compound; space group; functional; result
RhPTe; Pca21; DFT-r2SCAN; "average Bader charge of Rh -0.06 e; average Bader charge of P -0.09 e; average Bader charge of Te 0.15 e"
triclinic Mg₃Mo₂O₈(SeO₃); P1̄; DFT-r2SCAN; "average Bader charge of Mg 1.77 e; average Bader charge of Mo 2.82 e; average Bader charge of Se 2.07 e; average Bader charge of O -1.18 e"
tetragonal Lu₅Si₃O; I4/mcm; DFT-r2SCAN; "average Bader charge of Lu 1.55 e; average Bader charge of Si -2.10 e; average Bader charge of O -1.46 e"
orthorhombic Fr₂Li₃GaO₄; Ibam; DFT-r2SCAN; "average Bader charge of Fr 0.81 e; average Bader charge of Li 0.89 e; average Bader charge of Ga 1.76 e; average Bader charge of O -1.51 e"
orthorhombic Y₃Ir₂Zn₉; Immm; DFT-r2SCAN; "average Bader charge of Y 1.68 e; average Bader charge of Ir -1.36 e; average Bader charge of Zn -0.26 e"
cubic Ti₃W; Fm3̄m; DFT-r2SCAN; "average Bader charge of Ti 0.87 e; average Bader charge of W -2.62 e"
monoclinic Tl₃LaY₂Te₆; C2/m; r2SCAN+rVV10; "average Bader charge of Tl 0.50 e; average Bader charge of La 1.72 e; average Bader charge of Y 1.86 e; average Bader charge of Te -1.15 e"
orthorhombic Ti₃Ga₂Al₃; Pmmm; DFT-r2SCAN; "average Bader charge of Ti 0.90 e; average Bader charge of Ga -1.31 e; average Bader charge of Al -0.02 e"
tetragonal RhPt₂Zn₄; I4/mmm; DFT-r2SCAN; "average Bader charge of Rh -0.52 e; average Bader charge of Pt -0.83 e; average Bader charge of Zn 0.55 e"
rhombohedral HgZrSe₂; R3̄m; r2SCAN+rVV10; "average Bader charge of Hg 0.05 e; average Bader charge of Zr 2.00 e; average Bader charge of Se -1.02 e"
orthorhombic Y₃ScO₆; Cmc2₁; DFT-r2SCAN; "average Bader charge of Y 2.22 e; average Bader charge of Sc 2.00 e; average Bader charge of O -1.44 e"
monoclinic C₁₁H₁₃ClF₃N₃O₄S₃; Cc; r2SCAN+rVV10; average Bader charge of F -0.68 e
rhombohedral indium triphosphide (InP₃); R3̄m; DFT-r2SCAN; "average Bader charge of In 1.00 e; average Bader charge of P -0.33 e"
orthorhombic V₂CoSi; Ama2; DFT-r2SCAN; "average Bader charge of V 0.72 e; average Bader charge of Co -0.55 e; average Bader charge of Si -0.89 e"
hexagonal rubidium auride oxide (Rb₃AuO); P6₃/mmc; r2SCAN+rVV10; "average Bader charge of Rb 0.75 e; average Bader charge of Au -0.84 e; average Bader charge of O -1.42 e"
Ti5Ga2As; Amm2; DFT-r2SCAN; "average Bader charge of Ti 1.06 e; average Bader charge of Ga -1.73 e; average Bader charge of As -1.86 e"
trigonal Ti₈C₃As₂N₃; P3̄m1; DFT-r2SCAN; "average Bader charge of Ti 1.69 e; average Bader charge of C -1.88 e; average Bader charge of As -1.17 e; average Bader charge of N -1.85 e"
orthorhombic K₄Au₂SbP; Amm2; r2SCAN+rVV10; "average Bader charge of K 0.76 e; average Bader charge of Au -0.61 e; average Bader charge of Sb -0.85 e; average Bader charge of P -0.95 e"
trigonal Tl₆Ge₂O₇; P3̄; DFT-r2SCAN; "average Bader charge of Tl 0.69 e; average Bader charge of Ge 2.43 e; average Bader charge of O -1.29 e"
rhombohedral MgHfP₂; R3̄m; DFT-r2SCAN; "average Bader charge of Mg 1.68 e; average Bader charge of Hf 1.98 e; average Bader charge of P -1.83 e"
C20H10CoN12; P-1; r2SCAN+rVV10; "average Bader charge of Co 1.46 e; average Bader charge of C 0.40 e; average Bader charge of N -0.94 e; average Bader charge of H 0.17 e"
tetragonal V₄CrFe; P4/mmm; DFT-r2SCAN; "average Bader charge of V 0.36 e; average Bader charge of Cr -0.49 e; average Bader charge of Fe -0.93 e"
rhombohedral Y₃Ag₄InS₈; R3̄m; r2SCAN+rVV10; "average Bader charge of Ag 0.50 e; average Bader charge of Y 2.02 e; average Bader charge of In 1.40 e; average Bader charge of S -1.19 e"
monoclinic Ti₈CN₂; C2/m; DFT-r2SCAN; "average Bader charge of Ti 0.81 e; average Bader charge of C -2.45 e; average Bader charge of N -2.00 e"